Simulation summary

When a free-standing (-111) film of 5 cation layers cut from monoclinic (P21/c) HfO2 (with 4 × (O replaced by NH) on each face per 44 Å² cell) is calculated with r2SCAN+rVV10 (remark: not checked against measurements), the mean cation–N bond length for 4-coordinate N at the surface is 2.12 angstrom, the mean QTAIM charge of surface N with 4 nearest-neighbour cations is -1.70 e, the average bond length of surface NH bridging 3 metal atoms is 2.25 angstrom, the mean Bader charge of surface μ_3-NH is -1.25 e, the average bond length of surface NH2 bridging 2 metal atoms is 2.30 angstrom and the mean Bader charge of surface μ_2-NH2 is -0.64 e. We ran r2SCAN+rVV10 on a free-standing ZrO2 slab (parent phase: polar orthorhombic Pca21, orientation: (010), cation layers: 6) (polar axis ∥ c, 1 (3 O → 2 N)/27 Å² per face) (remark: not checked against measurements) and found that its mean bond length of N bound to 4 cations (inside the film) is 2.09 Å and its mean Bader charge of N bound to 4 cations (inside the film) is -1.56 e. When a free-standing (0001) film of 6 cation layers cut from layered hexagonal (P63/mmc) AlN (hkl relative to a 3.3 Å × 3.3 Å × 4.1 Å cell, unpassivated) is calculated with r2SCAN+rVV10 (remark: not checked against measurements), the mean cation–N bond length for 4-coordinate N at the surface is 1.95 angstrom and the mean QTAIM charge of surface N with 4 nearest-neighbour cations is -2.40 e. When a free-standing Hf0.5Zr0.5O2 slab (parent phase: polar orthorhombic Pca21, orientation: (010), cation layers: 6) (polar axis c, Hf and Zr in alternate planes, with 1 × (3 O replaced by 2 N) on each face per 27 Å² cell) is calculated with r2SCAN+rVV10 (remark: not checked against measurements), the mean bond length of nitrogen with 4 cation neighbours on the face of lower vacuum level E_vac is 2.12 angstrom, the Bader charge averaged over N sites bound to 4 cations on the face of lower vacuum level is -1.68 e, the mean bond length of oxygen with 2 cation neighbours on the face of lower vacuum level E_vac is 2.02 angstrom, the Bader charge averaged over O sites bound to 2 cations on the face of lower vacuum level is -1.30 e, the mean bond length of oxygen with 4 cation neighbours on the face of lower vacuum level E_vac is 2.19 angstrom and the Bader charge averaged over O sites bound to 4 cations on the face of lower vacuum level is -1.37 e. We ran r2SCAN+rVV10 on a free-standing wurtzite (P6_3mc) ZnO(10-10) slab with 6 cation layers (2×1 cell, with 1 × (3 O replaced by 2 N) on each face per 34 Å² cell) (remark: not checked against measurements) and found that its mean cation–N bond length for 4-coordinate N at the surface is 1.89 angstrom, its mean QTAIM charge of surface N with 4 nearest-neighbour cations is -1.44 e, its mean cation–O bond length for 3-coordinate O at the surface is 1.89 angstrom and its mean QTAIM charge of surface O with 3 nearest-neighbour cations is -1.21 e. We ran r2SCAN+rVV10 on a free-standing (110) film of 3 cation layers cut from rock salt (Fm-3m) GaN (bare) (remark: not checked against measurements) and found that its mean cation–N bond length for 4-coordinate N at the surface is 2.08 angstrom and its mean QTAIM charge of surface N with 4 nearest-neighbour cations is -1.37 e. We ran r2SCAN+rVV10 on a free-standing (001) film of 6 cation layers cut from brookite (Pbca) TiO2 (indexed on a 9.2 × 5.4 × 5.1 Å cell, with 2 × (O replaced by NH) on each face per 50 Å² cell) (remark: not checked against measurements) and found that its mean cation–N bond length for 4-coordinate N at the surface is 2.02 angstrom, its mean QTAIM charge of surface N with 4 nearest-neighbour cations is -1.45 e, its average bond length of surface NH2 bridging 2 metal atoms is 2.10 angstrom, its mean Bader charge of surface μ_2-NH2 is -0.52 e, its mean cation–O bond length for 2-coordinate O at the surface is 1.84 angstrom and its mean QTAIM charge of surface O with 2 nearest-neighbour cations is -1.10 e.